Relaxed structures from a DFT study of an N vacancy near the interface of SiO2 on GaN(1-100)

They can include metastable forms and reference structures, such as a clean host or a free molecule. Learned potentials proposed many of the starting structures, and made any amorphous part.

A periodic cell (Ga80H4N79O70Si35, charge -4, net moment 1 μB), relaxed in r2SCAN:
268
Lattice="12.7344 0 0 0 10.3688 0 -0.7418 0.9081 25.2844" pbc="T T T"
N 10.89 4.716 0.358
Ga 10.905 2.746 0.575
N 1.4 4.762 0.646
N 4.583 4.863 0.621
Ga 10.93 7.946 0.643
Ga 1.391 8.057 0.615
N 10.845 9.904 0.621
N 1.474 10.049 0.569
Ga 1.404 2.81 0.674
N 7.714 4.629 0.666
Ga 7.736 8.031 0.681
Ga 4.598 2.902 0.802
Ga 4.55 8.081 0.813
N 4.628 10.038 0.803
Ga 7.737 2.717 0.936
N 7.698 10.003 0.875
Ga 12.522 0.247 1.495
N 12.51 2.198 1.545
Ga 9.346 5.375 1.542
Ga 12.48 5.431 1.466
Ga 2.964 5.49 1.601
N 9.334 7.326 1.595
N 12.544 7.389 1.563
Ga 9.347 0.224 1.722
Ga 2.988 0.296 1.694
N 2.984 2.247 1.662
N 9.408 2.168 1.703
Ga 6.177 5.441 1.664
N 2.922 7.435 1.656
N 6.165 7.385 1.664
Ga 6.151 0.281 1.836
N 6.118 2.221 1.816
N 12.501 4.786 3.328
Ga 12.509 2.826 3.408
N 2.972 4.81 3.42
N 9.341 4.777 3.396
Ga 12.525 8.007 3.421
N 12.524 9.972 3.353
Ga 9.369 2.827 3.517
Ga 2.963 2.857 3.502
N 6.155 4.801 3.48
Ga 2.94 8.024 3.507
Ga 6.159 8.004 3.519
Ga 9.341 7.975 3.454
N 9.342 9.932 3.507
N 2.966 9.981 3.483
Ga 6.147 2.855 3.608
N 6.146 9.952 3.594
Ga 1.348 5.425 4.342
Ga 10.94 5.421 4.338
Ga 1.349 0.243 4.373
Ga 10.957 0.224 4.374
N 1.355 2.199 4.358
N 4.536 2.196 4.441
N 7.772 2.186 4.435
N 10.957 2.179 4.39
Ga 4.547 5.441 4.402
Ga 7.767 5.422 4.394
N 1.35 7.376 4.388
N 4.548 7.385 4.4
N 7.759 7.367 4.406
N 10.941 7.37 4.356
Ga 4.535 0.244 4.464
Ga 7.764 0.229 4.457
Ga 1.36 2.822 6.214
Ga 10.933 2.829 6.229
N 1.36 4.776 6.179
N 4.565 4.775 6.219
N 7.753 4.78 6.225
N 10.921 4.78 6.178
Ga 10.937 8.007 6.22
N 1.358 9.956 6.198
N 10.93 9.962 6.202
Ga 4.542 2.825 6.274
Ga 7.755 2.829 6.271
Ga 1.363 7.995 6.255
Ga 4.544 8.005 6.267
Ga 7.745 8.004 6.26
N 4.541 9.955 6.268
N 7.744 9.956 6.27
N 2.944 2.152 7.132
N 12.509 2.183 7.131
Ga 2.956 5.425 7.128
Ga 12.507 5.433 7.132
N 9.348 7.37 7.146
N 12.497 7.374 7.142
Ga 12.515 10.591 7.146
N 6.155 2.183 7.162
N 9.346 2.188 7.172
Ga 6.154 5.416 7.159
Ga 9.348 5.418 7.15
N 2.967 7.366 7.152
N 6.147 7.367 7.168
Ga 2.932 10.556 7.186
Ga 6.136 10.595 7.174
Ga 9.351 10.602 7.156
N 2.989 4.751 8.938
Ga 2.957 2.82 8.953
Ga 6.143 2.823 9
Ga 9.329 2.832 9.016
Ga -0.23 2.852 8.958
N -0.232 4.796 8.964
N 6.169 4.774 8.995
N 9.337 4.778 8.99
Ga 6.122 8 9.026
Ga 9.355 8.014 8.986
N 2.915 9.884 9.009
N -0.229 9.961 8.959
N 6.127 9.954 8.992
N 9.329 9.972 8.985
Ga -0.098 7.948 9.085
Ga 2.829 7.867 9.139
N 1.356 2.185 9.826
Ga 1.402 5.655 9.802
N 4.549 2.141 9.87
N 10.923 2.201 9.923
Ga 4.55 5.437 9.885
Ga 7.757 5.407 9.937
Ga 10.928 5.424 9.926
N 7.756 7.359 9.884
N 10.91 7.362 9.928
Ga 4.508 10.533 9.926
Ga 1.346 10.59 9.917
Ga 7.718 10.616 9.88
Ga 10.944 10.602 9.885
N 7.727 2.205 9.959
N 4.577 7.376 10.013
Ga 1.362 2.928 11.58
N 1.351 4.904 11.633
Ga 4.522 2.855 11.652
Ga 10.926 2.87 11.747
N 4.546 4.801 11.692
Ga 1.459 8.009 11.708
Ga 7.77 8.029 11.676
Ga 10.993 8.01 11.743
N 1.349 10.024 11.746
N 7.709 9.981 11.687
N 10.94 9.967 11.707
Ga 7.69 2.847 11.813
N 7.772 4.789 11.811
N 10.892 4.81 11.788
N 4.517 9.946 11.764
Ga 4.498 7.995 11.927
N 2.915 2.243 12.504
N -0.186 2.183 12.588
N 9.323 2.162 12.629
Ga 9.326 10.596 12.562
N 6.067 2.145 12.739
Ga -0.202 5.426 12.698
Ga 6.12 5.406 12.66
Ga 2.946 5.537 12.653
N 6.286 7.347 12.705
N 9.351 7.447 12.673
Ga 6.114 10.535 12.679
Ga -0.213 10.558 12.679
Ga 2.917 10.608 12.717
Ga 9.345 5.468 12.79
N -0.298 7.338 12.921
N 3.419 7.263 13.394
H 9.364 2.436 13.612
Si 2.839 2.899 14.121
O 2.77 4.476 14.113
Si 0.011 2.805 14.195
O -0.222 4.383 14.224
O 5.973 4.43 14.207
O 6.169 9.569 14.24
O 9.259 9.822 14.19
H 2.898 10.302 14.209
Si 5.71 2.861 14.316
Si 6.478 7.996 14.336
Si 9.309 8.224 14.266
O -0.232 9.65 14.286
Si 12.194 8.088 14.483
O 9.406 5.009 14.587
O 1.463 2.321 14.776
O 4.217 2.417 14.821
O 11.619 1.982 15.037
Si 3.87 7.373 15.037
O 7.952 7.672 14.96
O 10.661 7.789 15.017
O 5.475 7.142 15.265
O 6.601 2.168 15.456
O 0.257 7.389 15.727
O 3.74 8.852 15.797
O 3.107 6.328 16.026
Si 9.317 4.722 16.152
Si 11.353 2.335 16.573
O 10.352 3.568 16.639
O 7.868 4.142 16.574
Si 7.225 2.702 16.825
O 8.226 1.489 17.135
O 9.577 5.902 17.232
O 0.014 2.757 17.268
Si 0.165 7.565 17.332
O 10.774 1.065 17.401
Si 3.941 9.155 17.363
Si 2.883 6.412 17.612
O 0.442 9.146 17.584
O 2.845 10.304 17.731
O 1.306 6.585 17.953
O 6.258 2.896 18.098
O 11.539 7.244 18.142
O 3.663 7.74 18.134
O 5.334 9.644 18.068
Si 9.357 1.114 18.177
O 3.491 5.121 18.377
Si 1.455 9.988 18.496
Si 10.147 6.554 18.58
Si 0.421 2.51 18.802
O 9.022 10.078 18.829
O 0.787 0.965 19.047
O 1.657 3.443 19.124
O 9.004 7.562 19.116
O 9.408 2.28 19.306
O 4.143 2.752 19.481
Si 3.106 3.98 19.454
Si 5.737 2.524 19.567
O 1.821 9.034 19.725
Si 5.657 9.821 19.665
O 11.955 2.957 19.771
Si 8.59 8.922 19.849
O 6.055 0.994 19.94
O 10.43 5.609 19.896
O 6.978 8.961 20.091
Si 10.584 2.42 20.415
O 4.34 9.481 20.572
O 6.407 3.419 20.744
O 10.88 0.93 20.933
O 3.087 4.579 20.946
O 3.232 7.161 20.888
Si 2.913 8.73 20.852
O 8.141 5.364 21.107
O 5.429 5.798 21.206
O 9.455 9.105 21.219
Si 9.746 5.114 21.292
O 10.065 3.527 21.462
Si 6.679 4.804 21.531
Si 3.836 5.852 21.566
O 12.084 9.013 21.755
Si 10.738 9.935 21.794
O 2.088 9.116 22.173
O 10.339 5.812 22.653
Si 0.599 9.3 22.796
O 6.704 4.687 23.142
O 3.449 5.822 23.137
O 0.349 10.894 23.08
O 10.551 10.462 23.294
O 2.648 0.928 23.808
O 8.215 11.063 23.787
O 8.26 6.616 23.877
O 5.436 11.112 23.853
Si 9.867 6.489 24.077
O 5.626 6.823 24.067
O 0.535 8.441 24.148
Si 6.899 5.867 24.237
Si 9.744 1.055 24.281
Si 1.112 1.31 24.25
O 10.087 2.62 24.327
O 0.793 2.873 24.334
O 10.409 7.962 24.323
Si 4.044 6.654 24.384
Si 6.869 1.193 24.531
Si 4.041 1.333 24.492
O 4.087 2.931 24.525
O 3.503 8.144 24.502
H 7.019 8.749 24.451
O 6.969 2.766 24.642
H 0.691 6.018 24.968

A periodic cell (Ga80H4N79O70Si35, charge -3), relaxed in r2SCAN:
268
Lattice="12.7344 0 0 0 10.3688 0 -0.7418 0.9081 25.2844" pbc="T T T"
N 10.892 4.729 0.384
Ga 10.907 2.755 0.585
N 4.58 4.874 0.629
Ga 10.933 7.958 0.641
Ga 1.394 8.068 0.613
N 10.851 9.915 0.63
N 1.471 10.06 0.58
Ga 1.407 2.82 0.68
N 7.71 4.638 0.678
N 1.4 4.773 0.654
Ga 7.739 8.042 0.672
Ga 4.598 2.914 0.803
Ga 4.554 8.092 0.806
N 4.63 10.048 0.807
Ga 7.736 2.727 0.94
N 7.702 10.014 0.878
Ga 12.524 0.26 1.497
Ga 9.337 5.387 1.541
Ga 12.484 5.444 1.47
N 12.512 2.21 1.552
Ga 2.967 5.505 1.605
N 9.337 7.336 1.594
N 12.546 7.398 1.564
Ga 9.348 0.236 1.721
Ga 2.991 0.31 1.691
N 9.408 2.18 1.707
N 2.986 2.26 1.666
Ga 6.173 5.455 1.667
N 2.925 7.448 1.654
N 6.169 7.398 1.661
Ga 6.155 0.294 1.831
N 6.117 2.234 1.82
N 12.499 4.799 3.326
Ga 12.508 2.838 3.412
N 2.97 4.828 3.422
N 9.336 4.789 3.393
Ga 12.528 8.019 3.42
N 12.528 9.984 3.352
Ga 9.369 2.839 3.519
Ga 2.965 2.875 3.505
N 6.148 4.82 3.486
Ga 2.947 8.044 3.5
Ga 6.164 8.021 3.517
Ga 9.343 7.987 3.452
N 9.347 9.945 3.505
N 2.971 10.002 3.479
Ga 6.148 2.873 3.61
N 6.154 9.97 3.588
Ga 1.347 5.445 4.345
Ga 10.936 5.43 4.338
N 10.942 7.377 4.344
Ga 10.963 0.231 4.379
Ga 1.353 0.259 4.372
N 1.355 2.215 4.353
N 4.536 2.222 4.443
N 7.773 2.203 4.433
N 10.957 2.186 4.386
Ga 7.764 5.439 4.397
Ga 4.54 5.466 4.415
N 1.358 7.394 4.37
N 4.552 7.408 4.39
N 7.763 7.382 4.402
Ga 7.77 0.243 4.457
Ga 4.544 0.267 4.455
Ga 1.351 2.842 6.215
Ga 10.936 2.821 6.235
N 1.352 4.79 6.168
N 4.545 4.813 6.234
N 7.743 4.794 6.22
N 10.906 4.771 6.161
Ga 1.383 8.011 6.242
Ga 10.945 8.002 6.217
N 1.382 9.975 6.188
N 4.554 9.988 6.25
N 10.942 9.957 6.198
Ga 7.757 2.842 6.277
Ga 4.543 2.867 6.279
Ga 4.547 8.034 6.263
Ga 7.756 8.019 6.264
N 7.754 9.972 6.263
N 2.941 2.233 7.133
N 12.512 2.153 7.117
Ga 12.493 5.407 7.131
N 12.514 7.344 7.084
N 2.976 7.398 7.14
N 9.357 7.367 7.137
Ga 2.956 0.271 7.156
N 6.153 2.209 7.157
N 9.347 2.189 7.168
Ga 6.146 5.447 7.162
Ga 9.345 5.417 7.154
Ga 2.924 5.465 7.162
N 6.152 7.395 7.155
Ga -0.2 10.562 7.16
Ga 6.145 10.619 7.171
Ga 9.364 10.601 7.158
N 12.422 4.707 8.926
Ga -0.255 2.795 8.96
Ga 9.334 2.824 9.024
Ga 2.916 2.882 8.979
Ga 6.143 2.86 9
N 6.131 4.809 8.99
N 9.311 4.773 8.985
N 2.868 4.852 8.994
Ga 0.068 7.845 9.012
Ga 6.118 8.02 9.022
Ga 9.396 8.003 8.991
N -0.193 9.898 8.965
N 6.149 9.977 8.981
N 9.345 9.959 8.972
N 2.998 10.058 8.961
Ga 2.796 8.084 9.105
N 1.341 2.162 9.834
N 10.909 2.147 9.926
N 4.545 2.218 9.863
N 7.722 2.208 9.946
Ga 7.737 5.413 9.933
Ga 10.915 5.409 9.925
Ga 4.492 5.48 9.884
Ga 1.196 5.621 9.942
N 7.765 7.363 9.863
N 10.983 7.353 9.902
Ga 10.971 10.546 9.885
Ga 1.382 10.562 9.904
Ga 4.552 10.613 9.919
Ga 7.741 10.616 9.874
N 4.536 7.416 9.97
Ga 1.349 2.845 11.612
Ga 4.518 2.871 11.661
N 1.322 4.774 11.709
N 4.53 4.818 11.686
Ga 7.779 8.021 11.661
Ga 11.01 7.96 11.735
N 1.369 9.918 11.719
N 10.949 9.916 11.701
N 4.538 9.955 11.737
N 7.722 9.973 11.675
Ga 7.694 2.836 11.81
Ga 10.931 2.825 11.752
N 7.759 4.778 11.798
N 10.88 4.769 11.783
Ga 1.585 7.889 11.758
Ga 4.514 7.999 11.89
N 2.928 2.198 12.508
N -0.194 2.101 12.601
N 9.321 2.134 12.625
Ga 9.343 10.567 12.559
N 6.072 2.143 12.727
Ga -0.221 5.364 12.729
Ga 6.112 5.398 12.654
Ga 2.927 5.497 12.66
N 6.277 7.343 12.672
N 9.352 7.416 12.65
Ga -0.192 10.482 12.666
Ga 6.127 10.535 12.669
Ga 2.931 10.569 12.701
Ga 9.336 5.438 12.785
N -0.277 7.286 12.915
N 3.366 7.287 13.359
H 9.36 2.403 13.61
Si 2.853 2.863 14.129
O 2.815 4.444 14.131
Si 0.006 2.735 14.209
O -0.263 4.309 14.243
O 5.965 4.42 14.195
Si 9.305 8.189 14.249
O 6.168 9.56 14.221
O 9.258 9.787 14.179
H 2.889 10.25 14.189
Si 5.719 2.848 14.314
Si 6.467 7.985 14.309
O -0.218 9.598 14.278
Si 12.196 8.04 14.478
O 9.39 5.002 14.584
O 1.475 2.286 14.775
O 4.235 2.375 14.819
O 7.936 7.641 14.929
Si 3.839 7.393 15.017
O 10.657 7.744 14.994
O 11.633 1.905 15.064
O 5.442 7.125 15.207
O 6.629 2.169 15.446
O 0.243 7.352 15.736
O 3.748 8.864 15.791
O 3.076 6.349 16.007
Si 9.317 4.711 16.151
Si 11.351 2.312 16.583
O 10.339 3.537 16.609
O 7.865 4.146 16.587
Si 7.23 2.701 16.828
O 8.226 1.487 17.148
O 9.601 5.882 17.238
O 0.004 2.764 17.276
Si 0.16 7.557 17.339
O 10.774 1.058 17.436
Si 3.942 9.156 17.363
Si 2.874 6.411 17.6
O 0.45 9.139 17.57
O 2.846 10.303 17.732
O 1.302 6.58 17.962
O 6.252 2.89 18.095
O 3.661 7.736 18.123
O 5.334 9.642 18.072
Si 9.35 1.113 18.197
O 11.537 7.253 18.159
O 3.485 5.115 18.355
Si 1.452 9.986 18.489
Si 10.148 6.551 18.588
Si 0.417 2.509 18.807
O 9.012 10.079 18.851
O 0.782 0.962 19.042
O 1.652 3.442 19.137
O 8.997 7.555 19.118
O 9.399 2.284 19.324
Si 3.104 3.982 19.444
O 4.141 2.753 19.48
Si 5.734 2.526 19.565
O 1.813 9.034 19.724
Si 5.656 9.824 19.668
O 11.954 2.95 19.784
O 6.055 0.998 19.947
O 10.432 5.615 19.914
Si 8.582 8.914 19.858
O 6.971 8.957 20.104
Si 10.581 2.42 20.424
O 4.335 9.49 20.574
O 6.4 3.429 20.744
Si 2.909 8.74 20.849
O 3.098 4.589 20.937
O 3.228 7.172 20.9
O 10.869 0.93 20.951
O 8.146 5.367 21.131
O 5.435 5.816 21.216
O 9.449 9.093 21.232
Si 9.75 5.112 21.303
O 10.069 3.527 21.479
Si 6.677 4.81 21.533
Si 3.839 5.861 21.561
O 12.079 9.014 21.767
Si 10.728 9.93 21.8
O 2.086 9.132 22.175
O 10.34 5.802 22.678
Si 0.598 9.308 22.795
O 3.458 5.823 23.139
O 0.341 10.901 23.092
O 6.696 4.7 23.151
O 10.55 10.456 23.308
O 2.644 0.937 23.82
O 8.221 11.079 23.796
O 8.263 6.624 23.907
O 5.438 11.123 23.861
Si 9.869 6.493 24.087
O 5.628 6.841 24.093
Si 6.896 5.876 24.243
O 0.538 8.45 24.154
Si 9.752 1.064 24.282
Si 1.107 1.319 24.253
O 10.098 2.629 24.342
O 0.79 2.882 24.347
O 10.42 7.961 24.336
Si 4.043 6.662 24.382
H 7.035 8.767 24.444
Si 6.872 1.206 24.532
Si 4.042 1.344 24.493
O 4.087 2.941 24.532
O 3.496 8.149 24.505
O 6.971 2.779 24.649
H 0.692 6.027 24.976

A periodic cell (Ga80H4N79O70Si35, charge -2, net moment 1 μB), relaxed in r2SCAN:
268
Lattice="12.7344 0 0 0 10.3688 0 -0.7418 0.9081 25.2844" pbc="T T T"
N 10.89 4.722 0.392
Ga 10.905 2.749 0.586
N 4.576 4.865 0.633
Ga 10.931 7.952 0.64
Ga 1.392 8.06 0.611
N 10.85 9.909 0.634
N 1.468 10.052 0.588
Ga 1.404 2.812 0.682
N 7.708 4.631 0.684
N 1.398 4.766 0.658
Ga 7.734 8.036 0.675
Ga 4.595 2.905 0.804
Ga 4.552 8.084 0.807
N 4.626 10.038 0.815
Ga 7.732 2.719 0.94
N 7.699 10.006 0.886
Ga 12.521 0.253 1.496
Ga 9.334 5.381 1.538
Ga 12.481 5.438 1.466
N 12.51 2.204 1.557
Ga 2.965 5.498 1.602
N 9.334 7.329 1.596
N 12.544 7.391 1.57
Ga 9.346 0.23 1.719
Ga 2.989 0.301 1.692
N 9.405 2.174 1.71
N 2.983 2.252 1.672
Ga 6.17 5.447 1.663
N 2.922 7.44 1.66
N 6.164 7.39 1.67
Ga 6.152 0.287 1.834
N 6.114 2.226 1.825
N 12.497 4.793 3.328
Ga 12.507 2.832 3.411
N 2.968 4.821 3.424
N 9.334 4.784 3.394
Ga 9.339 7.982 3.448
Ga 12.526 8.013 3.418
N 12.526 9.979 3.357
Ga 9.367 2.833 3.517
Ga 2.963 2.868 3.504
N 6.146 4.814 3.487
Ga 2.943 8.038 3.5
Ga 6.158 8.014 3.52
N 9.345 9.94 3.508
N 2.968 9.995 3.485
Ga 6.145 2.866 3.61
N 6.148 9.964 3.596
Ga 1.345 5.437 4.339
Ga 10.933 5.425 4.334
N 10.938 7.373 4.343
Ga 10.96 0.227 4.377
Ga 1.351 0.254 4.372
N 1.353 2.21 4.359
N 4.533 2.215 4.447
N 7.771 2.197 4.436
N 10.955 2.182 4.388
Ga 7.762 5.433 4.393
Ga 4.539 5.458 4.41
N 1.355 7.386 4.376
N 4.545 7.402 4.402
N 7.76 7.377 4.405
Ga 7.767 0.238 4.456
Ga 4.539 0.261 4.459
Ga 1.352 2.833 6.216
Ga 10.933 2.817 6.232
N 1.353 4.784 6.168
N 4.546 4.805 6.233
N 7.744 4.79 6.219
N 10.906 4.768 6.16
Ga 1.376 8.007 6.239
Ga 10.935 8.002 6.207
N 1.376 9.969 6.192
N 10.94 9.957 6.201
Ga 7.756 2.837 6.274
Ga 4.541 2.856 6.279
Ga 4.542 8.028 6.269
Ga 7.752 8.014 6.262
N 4.547 9.982 6.26
N 7.752 9.967 6.265
N 2.94 2.215 7.138
N 12.51 2.154 7.122
Ga 9.344 5.415 7.15
Ga 12.492 5.408 7.119
Ga 2.929 5.456 7.149
N 12.504 7.347 7.081
N 9.354 7.366 7.138
N 6.153 2.204 7.157
N 9.345 2.187 7.168
Ga 6.148 5.439 7.159
N 2.965 7.394 7.158
N 6.148 7.389 7.157
Ga -0.203 10.562 7.161
Ga 2.947 10.621 7.167
Ga 6.144 10.615 7.171
Ga 9.361 10.599 7.157
N 12.437 4.725 8.925
Ga -0.249 2.804 8.959
Ga 9.334 2.823 9.022
Ga 2.923 2.873 8.976
Ga 6.145 2.852 8.999
N 2.889 4.844 8.979
N 6.139 4.803 8.987
N 9.318 4.773 8.982
Ga 0.004 7.852 8.997
Ga 6.125 8.02 9.019
Ga 9.393 8.005 8.988
N -0.187 9.889 8.97
N 2.976 10.014 8.979
N 6.146 9.975 8.983
N 9.35 9.96 8.974
Ga 2.831 8.043 9.117
N 1.344 2.166 9.832
N 4.544 2.207 9.86
N 7.725 2.209 9.946
N 10.916 2.156 9.922
Ga 7.744 5.412 9.933
Ga 10.915 5.406 9.926
Ga 4.509 5.472 9.882
Ga 1.237 5.619 9.882
N 7.767 7.363 9.861
N 10.985 7.354 9.907
Ga 1.377 10.568 9.926
Ga 4.546 10.602 9.922
Ga 7.74 10.618 9.875
Ga 10.972 10.554 9.887
N 4.545 7.41 9.974
Ga 1.352 2.878 11.603
Ga 4.524 2.873 11.66
N 1.329 4.827 11.668
N 4.539 4.822 11.682
Ga 7.783 8.027 11.659
Ga 11.016 7.979 11.741
N 1.378 9.945 11.744
N 10.957 9.932 11.703
N 4.538 9.963 11.74
N 7.726 9.977 11.674
Ga 7.697 2.84 11.812
Ga 10.935 2.836 11.752
N 7.767 4.781 11.793
N 10.888 4.781 11.779
Ga 1.607 7.932 11.86
Ga 4.524 8.011 11.896
N 2.926 2.227 12.503
N -0.186 2.13 12.595
N 9.326 2.142 12.623
Ga 2.938 5.514 12.644
N 9.359 7.422 12.642
Ga 9.345 10.576 12.562
N 6.073 2.15 12.725
Ga -0.213 5.384 12.719
Ga 6.123 5.402 12.652
N 6.277 7.347 12.663
Ga -0.19 10.511 12.677
Ga 6.132 10.543 12.671
Ga 2.942 10.603 12.715
Ga 9.342 5.443 12.789
N -0.248 7.312 12.905
N 3.338 7.32 13.351
H 9.367 2.413 13.607
Si 2.85 2.891 14.127
O 2.797 4.471 14.114
Si 0.008 2.76 14.209
O -0.246 4.337 14.229
O 5.975 4.428 14.19
Si 9.306 8.191 14.245
O 6.169 9.562 14.216
O 9.259 9.789 14.178
H 2.916 10.284 14.202
Si 5.723 2.858 14.317
Si 6.465 7.988 14.305
O -0.217 9.614 14.28
Si 12.204 8.056 14.483
O 9.401 5.003 14.579
O 1.476 2.307 14.77
O 4.232 2.405 14.813
O 7.936 7.638 14.916
O 11.63 1.929 15.049
Si 3.827 7.41 15.023
O 10.664 7.741 14.974
O 5.429 7.122 15.182
O 6.622 2.167 15.445
O 0.249 7.367 15.734
O 3.752 8.878 15.791
O 3.065 6.361 16
Si 9.32 4.712 16.151
Si 11.353 2.313 16.58
O 10.348 3.545 16.609
O 7.867 4.141 16.568
Si 7.234 2.698 16.828
O 8.234 1.484 17.134
O 9.595 5.887 17.233
O 0.011 2.754 17.266
Si 0.158 7.563 17.343
O 10.775 1.053 17.42
Si 3.939 9.165 17.369
Si 2.87 6.415 17.599
O 0.446 9.143 17.575
O 2.839 10.309 17.732
O 1.298 6.581 17.96
O 6.264 2.892 18.096
O 3.657 7.74 18.117
O 5.332 9.648 18.075
Si 9.353 1.106 18.188
O 11.529 7.255 18.15
O 3.485 5.119 18.346
Si 1.449 9.989 18.496
Si 10.144 6.551 18.587
Si 0.419 2.51 18.803
O 9.014 10.071 18.838
O 0.78 0.964 19.05
O 1.654 3.445 19.124
O 8.991 7.551 19.118
O 9.403 2.274 19.316
Si 3.105 3.985 19.436
O 4.146 2.76 19.472
Si 5.738 2.529 19.566
O 1.813 9.035 19.727
Si 5.655 9.828 19.672
O 11.951 2.955 19.771
O 6.055 1.001 19.95
O 10.431 5.614 19.911
Si 8.58 8.913 19.854
O 6.97 8.96 20.103
Si 10.583 2.418 20.418
O 4.334 9.493 20.577
O 6.403 3.429 20.746
O 3.094 4.592 20.929
O 3.232 7.174 20.904
Si 2.909 8.741 20.852
O 10.877 0.933 20.954
O 8.146 5.371 21.135
O 5.435 5.815 21.226
O 9.45 9.096 21.226
Si 9.749 5.109 21.3
O 10.067 3.524 21.473
Si 6.678 4.81 21.535
Si 3.838 5.859 21.559
O 12.077 9.008 21.769
Si 10.729 9.93 21.795
O 2.084 9.128 22.18
O 10.337 5.794 22.683
Si 0.596 9.299 22.796
O 3.456 5.814 23.14
O 0.334 10.891 23.101
O 6.702 4.696 23.156
O 10.546 10.447 23.308
O 2.639 0.925 23.831
O 8.218 11.069 23.806
O 8.262 6.626 23.924
O 5.434 11.109 23.87
Si 9.869 6.488 24.087
O 5.625 6.835 24.105
Si 6.895 5.872 24.244
O 0.537 8.442 24.158
Si 9.751 1.057 24.281
Si 1.103 1.31 24.257
O 10.096 2.622 24.348
O 10.428 7.952 24.344
O 0.787 2.873 24.354
Si 4.038 6.653 24.381
H 7.024 8.76 24.447
Si 6.868 1.197 24.535
Si 4.038 1.333 24.496
O 4.084 2.93 24.537
O 3.489 8.139 24.512
O 6.965 2.769 24.652
H 0.691 6.016 24.979
